Zn<sub>2</sub>Rh<sub>4</sub>TiMg (space group P4/mmm, #123) / GGA-PBEsol / E<sub>f</sub> -0.61 eV atom⁻¹